Within r2SCAN+D3(BJ), Ta substituting for Nb in NbTe5 (Cmcm) (1 in 6) is found to have a ΔE_sub of 0.36 eV.
Within optB88-vdW, Ga substituting for Si in HfPtSi (Pnma) (1 in 8) (remark: doubtful: it includes the strain energy of another functional's geometry) is found to have a ΔE_sub of 0.59 eV.
Ta_Y (site 2 of 2) in Ga4Zn2Y3 (C2/m, No. 12) (1 in every 9 substituted) was studied in HSE06, where its ΔE_sub equals 2.37 eV.
In_Si in Y4SiAsS2 (P2/m, No. 10) (1 in every 4 substituted) was studied in r2SCAN+rVV10, where its ΔE_sub equals 1.70 eV.
Fe_Co in Ga4CoRu2Sc (R-3m, No. 166) (1 in every 4 substituted) was studied in HSE06, where its ΔE_sub equals 1.23 eV.
Ga_Ge (site 2 of 7) in Sn3Ge7Si6 (Cm, No. 8) (1 in every 14 substituted) was studied in PBEsol (remark: doubtful), where its ΔE_sub equals 0.04 eV.
Within PET-OMat-S (machine-learned potential), La substituting for Ba in BaAu2O2 (Fddd) (1 in 6) is found to have a ΔE_sub of -0.97 eV.
Within PBEsol+D3, Ge substituting for Si in β-KSiH3 (Pnma) (1 in 8) (remark: doubtful: it includes the strain energy of another functional's geometry) is found to have a ΔE_sub of 0.03 eV.
Within r²SCAN, W_Nb in Cu2NbZr3 (P4/mmm, No. 123) (1 in every 4 substituted) is found to have a ΔE_sub of 0.08 eV.
Within LDA, Te_S (site 2 of 2) in Al2S2ClBr (Cm, No. 8) (1 in every 12 substituted) (remark: doubtful: it includes the strain energy of another functional's geometry) is found to have a ΔE_sub of 1.50 eV.
Within optB88-vdW, Mg_Zn (next to 4 Au, 4 Ir and 6 Zn) in Zn3AuIr2 (P4/mmm, No. 123) (1 in every 12 substituted) (remark: doubtful: it includes the strain energy of another functional's geometry) is found to have a ΔE_sub of -0.52 eV.
Within r2SCAN+SOC, Cd_Ag in SnAgAu2 (P4/mmm, No. 123) (1 in every 8 substituted) (remark: doubtful: it includes the strain energy of another functional's geometry) is found to have a ΔE_sub of -0.18 eV.